Computed values

crystal; space group; case; method; remark; result
AlCl3F on Al-terminated RuAl(100); -; -; rev-vdW-DF2; -; "adsorbate net charge from Bader charge analysis -1.35 e; adsorption-induced work function shift Δφ for a surface area of 1.07 nm² per adsorbate 0.85 eV; maximum harmonic vibrational wavenumber of the adsorbate 452 cm⁻¹"
rs-AlN with 12.5 cation% Mg and 12.5 cation% Hf; -; fully relaxed Al36Mg6Hf6N48 supercell, one special quasi-random structure; PBEsol; the same calculation in r2SCAN+rVV10 missed its lab check; energy relative to the wurtzite phase 77.6 meV per formula unit
amorphous SiO2 with 1.4 free OH per nm²; -; "etch step (*O)2SiF2 + HF(g) + HF(g) → (*O)SiF3 + *OH + HF(g) (HF breaking the Si-O back bond, with a second HF as the proton's relay; once the site has reacted with 1 HF), at the Si that starts bonded to F at 1.58, F at 1.58, O at 1.59 and O at 1.60 Å, whose 1.60 Å bond breaks, 1.45 nm² cell"; r2SCAN+rVV10; "one patch of a glass that a learned potential made; one site of one small amorphous model; the surface is metastable, as it has a lower form"; transition-state imaginary frequency ν‡ (lower limit) 675 cm⁻¹
clean (100)-oriented TiN surface; -; "reaction [C4H9S]* + Mo(NMe2)4 → NMe2* + [C4H9S]Mo(NMe2)3 (Mo(NMe2)4 = tetrakis(dimethylamido)molybdenum) at a full inhibitor layer of butanethiol (bound by BuSH → C4H9S* + ½ H2; 5.6 per nm²), 1.78 nm² supercell, gas pressure 10 Pa"; transition-state theory on r2SCAN+rVV10; "not checked against measurements; from a constrained structure, not a true saddle; its electronic state is in doubt; the reference layer relaxed to a lower form; with estimated vibrations"; "log10 of the frequency factor for reaction of the adsorbed molecule in s⁻¹ at 250 °C 8.0; log10 of the rate constant from the adsorbed state in s⁻¹ at 250 °C -58.9"
an isolated pair of neutral N and I atoms; -; lowest electronic state found, head-on collision, by centre-of-mass energy; scalar-relativistic PBE0; not checked against measurements; "minimum interatomic separation R_min in a collision at 1000 eV 0.458 Å; minimum interatomic separation R_min in a collision at 3000 eV 0.2922 Å"
InGaZnO4 in a low-density amorphous state at 4.75 g/cm³; -; Zn atom (bonded to 4 O at 1.87 to 2.07 Å), non-defective cell, melt-quench realization 6; HSE06 on r2SCAN geometries; "such values missed their lab check; a learned potential made the glass; the sign means little, as η is near 1"; C_Q(⁶⁷Zn) 24.5 MHz
monoclinic HfO2; P21/c; defect pair of a Si-for-Hf substitution and a N-for-O substitution (SiHf–NO), charge state -1, at the O site coordinated by 4 Hf at 2.14–2.25 Å; r2SCAN; -; "Hf Bader charge (one atom, 2.7 Å from the defect center) 2.63 e; Hf Bader charge (one atom, 2.8 Å from the defect center) 2.63 e; mean QTAIM charge q(O) of 2 atoms 3.1 Å from the centre of the defect -1.33 e; O Bader charge (one atom, 3.4 Å from the defect center) -1.36 e; Hf Bader charge (one atom, 3.5 Å from the defect center) 2.62 e; O Bader charge (one atom, 3.6 Å from the defect center) -1.28 e"
atomic gold adsorbed on suspended monolayer 2H-WS2 subjected to 4% equibiaxial tension; -; -; dielectric-dependent range-separated hybrid r2SCAN; such values missed their lab check; "trap level E_t − E_v (+/0) 0.54 eV; trap depth E_c − E_t (+/0) 1.37 eV; (+1/0) charge transition level relative to the vacuum level -5.63 eV"
BrO + Br channel of gas-phase OBr2 dissociation; -; -; PBE0-D3(BJ)//ωB97X-D3(BJ); not checked against measurements; dissociation energy at 0 K 1.20 eV
amorphous SiO2 with one OH group to six Si (modelled as Si36O75H6); -; reaction Si-O + H2O → Si-OH + H-O of one molecule with one Si-O bond, at one 1.61 Å bond picked as typical, with the attacked Si bonded to 4 O, and the leaving O to 2 Si at an angle of 171° to the bond; r2SCAN+rVV10; "the glass is a bond-switching model; rough, as the saddle's unstable mode wasn't resolved"; zero-point energy (ZPE) contribution to the transition state energy, referenced to the isolated molecule and the empty glass 0.08 eV
electron-attachment-induced cleavage of vapor-phase AlOCl into neutral AlCl and the atomic oxygen anion; -; -; CCSD(T)//ωB97X-D3(BJ); not checked against measurements; E_th (thermochemical, 0 K) 2.95 eV
Si(100)-(2×1), with one H on each dimer atom; -; "O atom (in CH3O2; bonded to C, and to Si of the surface) of reacted HCOOH (turned into CH3O2 (with H from the slab, on Si)), coverage 0.85 per nm²"; PBEsol ΔSCF on r2SCAN+rVV10 geometries; other products may be lower; O 1s XPS binding energy referred to the vacuum level of the surface before adsorption and calibrated to a single measured peak 536.53 eV
wurtzite GaN; -; defect pair of a vacant Ga site and a Mg-for-Ga substitution (VGa–MgGa), charge -1, spin 3/2, about C1 symmetry, nucleus: N with 3 Ga at 1.93 Å, 3.51 Å from the atom with the most spin; r2SCAN on HSE06 geometries; -; "C_Q(¹⁴N) 3.33 MHz; spin-up minus spin-down electron count in the atom's Voronoi cell 0.742 electrons"
amorphous Al2O3 with 7.2 OH per nm²; -; "surface Al atom (bonded to 4 O, and to O of the adsorbate; 1.7 Å below the adsorbate-free surface's top heavy atom) beside reacted HCOOH (split into CHO2 (on Al) and H (on O)), coverage 0.90 per nm²"; HSE06 ΔSCF on r2SCAN+rVV10 geometries; "one small patch, and a learned potential made the glass; the surface is metastable, as it has a lower form; its calibration, in a metal, may not carry over; other products may be lower"; Al 2p3/2 XPS binding energy referred to the vacuum level of the surface before adsorption and calibrated to a single measured peak 79.75 eV
bare (001) face of TiSi2 in the C54 structure (Strukturbericht notation); -; "reaction Ru(tmm)(CO)3 → Ru(tmm)(CO)2* + CO* (Ru(tmm)(CO)3 = tricarbonyl(trimethylenemethane)ruthenium) at a full inhibitor layer of acetylacetone (enol) (bound by Hacac → C5H7O2* + H*; 2.6 per nm²), less one molecule per cell,, 1.57 nm² supercell, gas pressure 10 Pa"; transition-state theory on r2SCAN+rVV10; "not checked against measurements; from a constrained structure, not a true saddle; the inhibitors move aside, over an unknown barrier; the slab has a lower form; with estimated vibrations"; "Arrhenius activation energy E_a with the adsorbed state as initial state, T = 250 °C 0.21 eV; log10 of the frequency factor for reaction of the adsorbed molecule in s⁻¹ at 250 °C 13.1; log10 of the rate constant from the adsorbed state in s⁻¹ at 250 °C 11.1; log10 of the site-normalised forward rate (s⁻¹) at 250 °C, reverse step neglected 4.2"
(Al, Ta)-codoped t-ZrO2 (P42/nmc) with dopants on 3.12% and 3.12% of cation sites, respectively; -; fully relaxed Zr30AlTaO64 supercell, one special quasi-random structure; r2SCAN+rVV10; not checked against measurements; "Hill bulk modulus, B_H 186 GPa; shear modulus G (VRH) 60 GPa"